Task: estimate the HISS result for Ag_Si in α-quartz SiO₂ (net spin 2 μB at charge +1 and 1 μB at charge 0) (remark: the same atoms are lower as another defect; such values missed their lab check).
Answer: structural relaxation energy of the q = +1 state from the atomic positions of the q = 0 state 1.26 eV, S (q = +1, from the q = 0 geometry) 49, effective phonon energy at charge +1, +1/0 configuration coordinate 20 meV, structural relaxation energy of the q = 0 state from the atomic positions of the q = +1 state 1.13 eV, S (q = 0, from the q = +1 geometry) 32 and effective phonon energy at charge 0, +1/0 configuration coordinate 27 meV